formula  space group  system  theory  remark  result
indium zinc oxide (amorphous, 5 In per 1 Zn)  -  In atom (with a share of the trapped electrons; neighbours O at 2.09, 2.19, 2.27 and 2.56 Å; nearest metal In at 3.20 Å; 1.71 Å from the defect) at an O vacancy with one H 3.4 Å away (charge -1; as H on metal; the missing O was bonded to 3 In and 1 Zn; the metals nearest to the vacant site are In at 1.7 Å, In at 2.0 Å, In at 2.4 Å, In at 2.5 Å and Zn at 3.7 Å)  HSE06 on r2SCAN geometries  such values missed their lab check, which had only other elements; a learned potential made the glass; the structure isn't a minimum in HSE06; it may ionize in a larger cell; metals trap two of the electrons, and in HSE06 such forms are almost never as stable as charge +1  quadrupole coupling constant C_Q of ¹¹⁵In -275 MHz; EFG asymmetry parameter η 0.86
OH on clean Nb(110)  -  molecular adsorbate, areal density 0.81 nm⁻²  RPBE  -  shortest bond length between an O atom of the adsorbate and an Nb atom of the surface 2.24 angstrom
bixbyite diindium trioxide  -  pair made of a Zn-on-In substitution and a Zr-on-In substitution, charge state 0, on the In site with 6 O neighbors at 2.18 Å and the In site with 6 O neighbors at 2.13–2.23 Å  r²SCAN  -  avg. Bader charge (2 O sites, 1.4 Å from defect center) -1.31 e; net Bader charge of one oxygen atom located 2.5 Å from the centre of the defect -1.28 e; avg. Bader charge (2 O sites, 2.8 Å from defect center) -1.31 e; net Bader charge of one oxygen atom located 2.9 Å from the centre of the defect -1.33 e; net Bader charge of one indium atom located 2.9 Å from the centre of the defect 1.94 e; net Bader charge of one oxygen atom located 3.1 Å from the centre of the defect -1.32 e
α-AlF₃(011̄2) at the hexacoordinated surface site  -  reaction Al(CH3COO)2* + F* → Al vacancy + AlF(CH3COO)2(g) at a top Al atom (originally bonded to 6 F), 1.92 nm² surface cell  rev-vdW-DF2//r2SCAN+rVV10  not checked against measurements; a state may be metastable  ΔE_des of the etch product 5.93 eV
single Al adatom at a close-packed step of Ta(110)  -  -  transition-state theory on PBEsol  the same calculation in r2SCAN+rVV10 missed its lab check on barriers; the prefactor is assumed, and may be tenfold off  interlayer mass-transport rate per path, exchange mechanism, downward, at 25 °C 3000 s⁻¹; interlayer mass-transport rate per path, exchange mechanism, downward, at 100 °C 210000 s⁻¹; interlayer mass-transport rate per path, exchange mechanism, downward, at 250 °C 2.7e+07 s⁻¹; interlayer mass-transport rate per path, exchange mechanism, downward, at 400 °C 3.9e+08 s⁻¹
clean (112̄0) surface of AlN  -  neutral Ca atom on Al's site, 1.07 nm² supercell  HSE06-D3(BJ)//r2SCAN+rVV10  r2SCAN+rVV10 missed its lab check; includes a rearrangement of the surface; its electronic state is in doubt  E_seg,5→surf (negative if favorable) -3.40 eV; segregation energy from the fifth atomic layer to the second atomic layer (negative if favourable) -1.06 eV; third-layer segregation energy relative to the fifth layer, negative if favourable -0.49 eV; segregation energy from the fifth atomic layer to the fourth atomic layer (negative if favourable) -0.43 eV
cyclo[CH2CH2CH2CH2CH2] adsorbed on Al-terminated Ni2Al3(10-11)  -  -  r2SCAN+rVV10//rev-vdW-DF2  the same calculation in rev-vdW-DF2 missed its lab check  adsorption energy E_ads (negative = bound) -0.41 eV; reaction energy of formation from gaseous CH₄ and gaseous H₂ 3.52 eV
initially bare 4H-SiC(112̄0) after adsorption of 18.6 H per nm²  -  reaction H(g) → H(surface), 1.07 nm² surface cell  rev-vdW-DF2//r2SCAN+rVV10  r2SCAN+rVV10 missed its lab check on metals; a rebuilt layer, which a real surface needn't reach  coverage-averaged reaction energy, 0 → this coverage -3.37 eV
HCOOH* decomposition to HCOO* + H* over Mo(110) in the presence of coadsorbed ethylcyclopentadienyl (EtCp) at 2.3 nm⁻²  -  surface cell area 1.75 nm²  r2SCAN+rVV10//rev-vdW-DF2  the same calculation in rev-vdW-DF2 missed its lab check on clean surfaces' barriers  activation energy (Ea) relative to the adsorbed reactant state 0.42 eV; Ea,rev (from separately adsorbed products) 1.93 eV
IGZO  R3m, #160  vanadium-on-Zn substitution, ordered cell, 1 × 10²⁰ defects per cm³, each with charge +1 and 2 unpaired electrons, no phonon scattering by free carriers  HSE06 (partly with r2SCAN force constants) + T-matrix and Boltzmann transport  the same calculation in r2SCAN missed its lab check on dopants that give free carriers; the defect's scattering is probably a little low; leaves out scattering by the defect's spin or reorientation; the real, disordered material conducts heat much less well  average rate of phonon scattering by defects at 0.5 THz 0.0015 ns⁻¹; average rate of phonon scattering by defects at 1 THz 0.035 ns⁻¹; average rate of phonon scattering by defects at 1.5 THz 0.32 ns⁻¹; average rate of phonon scattering by defects at 2 THz 1.2 ns⁻¹; average rate of phonon scattering by defects at 3 THz 21 ns⁻¹; average rate of phonon scattering by defects at 4 THz 17 ns⁻¹
O₂ adsorbed on Rh(211) with an Cl precoverage of 5.6 nm⁻²  -  surface cell area 1.07 nm²  rev-vdW-DF2  this method missed its lab check on clean surfaces; an adsorbed state may be short-lived  adsorption energy E_ads (negative = bound) -1.08 eV
Br adsorbed on clean Ru(101̄0), coverage 2.2 nm⁻²  -  0.92 nm² surface cell  r2SCAN+rVV10  from a provisional projection; its electronic state is in doubt; r2SCAN+rVV10's magnetism here may be an artefact  pre-modification mean ICOHP of the Ru-Ru back bonds that survive, at surface Ru that becomes bonded to 1 added Br -1.64 eV; final-state average ICOHP of the unbroken back bonds to Ru of surface Ru atoms having 1 added Br neighbours -1.56 eV
C_Si defect near the SiO₂/4H-SiC(112̄0) interface after nitridation of the SiO₂  -  0.9 Å deep in the 4H-SiC, measured from interface 1  r²SCAN  one site in one model; one charge is only metastable; the same calculation in HSE06 missed its lab check  (+1/0) charge transition level above the VBM of 4H-SiC -0.21 eV; (0/-1) charge transition level above the VBM of 4H-SiC 2.84 eV; (-1/-2) charge transition level above the VBM of 4H-SiC 3.37 eV
a-In–Ga–Zn–O with cation ratio In:Ga:Zn = 3:1:1  -  O atom (neighbours Ga at 1.91 Å (which has 4 O), Zn at 2.05 Å (4 O), In at 2.27 Å (5 O), In at 2.32 Å (5 O); 2.73 Å from the defect) at an O vacancy (charge 0; the missing O was bonded to 3 In; nearest metals In at 1.7 Å, In at 1.9 Å, In at 2.0 Å, In at 3.6 Å and Zn at 3.7 Å)  r2SCAN with a full core hole  such values missed their lab check; a learned potential made the glass  O K-edge absorption onset shift relative to the same atom without the defect -0.48 eV; shift in the center of gravity of the O K-edge absorption relative to the same atom without the defect -0.10 eV
hydroxylated cubic bixbyite Y₂O₃(111) (3.1 bridging OH/nm²)  -  C atom (in C5H7O2; bonded to 3 H and C; one of 2 alike) of reacted acetylacetone (enol) (split into C5H7O2 (on Y) and H (on O)), coverage 0.52 × 10¹⁴ cm⁻²  HSE06 ΔSCF on r2SCAN+rVV10 geometries  its lab check passed, but had no case like this; other products may be lower  binding energy Eb of the carbon 1s level with respect to the vacuum level of the surface without adsorbates (calibrated to one measured line) 289.59 eV
isolated Ge adatom on Fe(100)  -  -  RPBE  -  d(ad–Fe), shortest, most stable site 2.47 angstrom; perpendicular height over the clean surface's highest atom, in the most favorable site 1.29 angstrom; Bader charge at the preferred adsorption site -0.37 e; magnitude of the Hirshfeld atomic spin population N↑ − N↓ of the adatom at the minimum-energy site 0.19 μB
gallium zinc oxide (amorphous, 5 Ga per 1 Zn)  -  Ga atom (bonded to 4 O; 3.56 Å from the defect) at an O vacancy with one H 2.2 Å away (charge -1; as H on metal; the missing O was bonded to 2 Ga and 1 Zn; the metals nearest to the vacant site are Ga at 1.6 Å, Ga at 1.7 Å, Zn at 2.4 Å, Ga at 3.0 Å and Ga at 3.1 Å)  r²SCAN  not checked against measurements; a learned potential made the glass; metals trap two of the electrons; without the cell's charged background, about 0.2 eV higher per unit of positive charge; with the core hole its sign may differ  initial-state ΔBE(Ga 1s) vs. the Ga mean in the defect-free film -0.23 eV; initial-state ΔBE(Ga 1s) vs. the same atom without the defect -0.10 eV
N on O's site near the interface of amorphous HfO2 on amorphous InGaZn4O7  -  0.2 Å into the amorphous InGaZn4O7 from interface 2, at a site bonded to 2 Hf + 1 Zn  HSE06  one site in one model  total spin magnetic moment (q = -1) 0.00 μB; d_min of the N atom (bond to Zn, q = -1) 1.956 angstrom; IAO atomic charge of N for the defect in charge state -1 -1.18 e
gaseous Ru(C5Me5)2  -  -  PBE0-D3(BJ)  -  d_Ru-C (central atom-ligand bond) 2.169 angstrom
interstitial Mg in amorphous Y₂O₃  -  defect charge +2, EF at mid-gap, mean over cells (lowest-energy site in each)  PBEsol on r2SCAN geometries  not checked against measurements; a learned potential made the glass  dissolution energy relative to bulk Mg -2.78 eV; formation energy with μ_Mg set to the energy of an isolated Mg atom -4.50 eV
gaseous RuF2  -  name: ruthenium difluoride  binary-encounter-Bethe (BEB) theory on G0W0 levels//ωB97X-D3(BJ)  not checked against measurements  total ionization cross section at an incident electron energy of 100 eV 7.77 Å²; total ionization cross section at an incident electron energy of 200 eV 6.87 Å²; total ionization cross section at an incident electron energy of 500 eV 4.43 Å²; total ionization cross section at an incident electron energy of 1000 eV 2.79 Å²
fluorine substituting for oxygen in amorphous indium gallium zinc oxide (In:Ga:Zn = 3:2:1)  -  O site, defect-free cell: d(O–Ga) = 1.88 Å, d(O–Zn) = 1.98 Å, d(O–In) = 2.36, 2.58 Å  HSE06  a learned potential made the glass; not checked against measurements; one site in one model  Fermi level, counted upwards from the conduction band minimum, at which the ion takes two electrons and parts into a neutral O vacancy and a distant ion (charge +1) 0.89 eV
α-quartz silicon(IV) oxide  -  pair made of a B-on-Si substitution and a K interstitial, charge +1, spin 1/2, about C1 symmetry, nucleus: Si with 4 O at 1.59 to 1.65 Å, 1.65 Å from the atom with the most spin  r2SCAN on HSE06 geometries  the isotropic part lacks core polarization  ²⁹Si isotropic hyperfine coupling constant 37.6 MHz; anisotropic ²⁹Si hyperfine constant b (A∥ = a + 2b) -0.70 MHz
H abstraction from adsorbed AlH(N(CH₃)₂) to give adsorbed Al(N(CH₃)₂) and adsorbed H on the Al-terminated NiAl(100) surface  -  -  optB88-vdW//rev-vdW-DF2  this method puts whole depositions too far uphill  reaction energy at infinite separation of the adsorbed species -0.12 eV